Ba₃CaGa₃ [P6₃/mmc], neutral vacant Ca site, 42-site supercell
functional: rev-vdW-DF2
electronic density of states near the Fermi level (within about 0.4 eV): 0.660 states/eV per atom